r2SCAN meta-GGA gives a Bi atom occupying an As lattice site (Bi_As) in ZrBaAs2O8 (P-3, no. 147) (1 out of 6) a ΔE_sub of 3.81 eV.
SG4 predicts that a Ge atom occupying a Ga lattice site (Ge_Ga) in GaNiTa (P31m, no. 157) (1 out of 9) (remark: doubtful: it includes the strain energy of another functional's geometry) has a ΔE_sub of 0.06 eV.
r2SCAN+D3(BJ) predicts that Sb substituting for Si (site 2 of 2) in MgHgSi2As4 (I-4) (1 in 16) (remark: doubtful: the k-mesh, or the interpolation on it, may be too coarse) has a ΔE_sub of 1.57 eV.
r2SCAN+D3(BJ)-ATM gives a Cl atom occupying a Se lattice site (Cl_Se) (next to 3 Cd and 1 Ga) in GaCd2AgS2Se2 (Cm, no. 8) (1 out of 8) (remark: doubtful: it includes the strain energy of another functional's geometry) a ΔE_sub of 0.04 eV.